Computed values

Within GGA-PBEsol, triclinic SrBO3 (space group P1, #1) is found to have an average volume per atom of 13.5 Å^3/atom.
Within CHGNet 0.3.0 (machine-learned potential), trigonal Mg2SeTe (space group P3m1, #156) (biaxial ε_∥ = -1%, (0001) plane) is found to have an average volume per atom of 30.3 Å^3/atom.